Simulation summary

- N3 Nb1 W1 Zr1 (I4mm): r2SCAN (remark: doubtful: it includes the strain energy of another functional's geometry) formation enthalpy -0.94 eV atom⁻¹